First-principles data

[DFT (LDA)] Y2Sc4InGaN8 in Fmm2: conduction-band effective mass = 0.26 m0
[DFT-PBE] ScGa3O6 in R-3: conduction-band effective mass = 0.35 m0
[rev-vdW-DF2] WSeTe in P63mc, no. 186: conduction-band effective mass = 0.46 m0
[PBE+D3(BJ)] Ge2CO2 in I-4m2, sheet, 4 layers: conduction-band effective mass = 0.28 m0